* monoclinic Ge₄SSeTe₂ [Cm]: DFT-r2SCAN (remark: doubtful: it includes the strain energy of another functional's geometry) configurational energy relative to the ordered Pm structure containing 33% unlike pairs 0.320 meV atom⁻¹